DFT results

At the RPBE on r²SCAN geometries level, Si_Ta in Ta4N3 in I4/mmm, #139 (vacancy-ordered rock-salt structure, lowest-energy inequivalent site) (remark: not checked against measurements) shows a defect formation energy of dissolved Si, chemical potentials fixed by bulk Si and bulk Ta of 2.04 eV.